Calculated properties

formula	symmetry	theory	remark	highest-frequency Γ mode without LO–TO splitting [cm⁻¹]
Rh7Al	Fm-3m	DFT (PBEsol)	without LO-TO splitting	286
K2HgSiSe4	I-42m	hybrid DFT (HSE06)	without LO-TO splitting	411
Ti$_2$Se	P6$_3$/mmc	DFT (PBEsol)	without LO-TO splitting	330
SnAuCu	F$\bar{4}$3m	SevenNet-0 (machine-learned potential)	without LO-TO splitting	132